r²SCAN+rVV10 predicts that BiInO4 in Cmmm has a luminous transmittance in daylight (10 nm film) of 75 %, a plasmonic FOM (−Re ε/Im ε) at 1550 nm of 0.00, a 1550 nm reflectivity of 20 % and a reflectance difference between polarizations at 1550 nm of 4 points.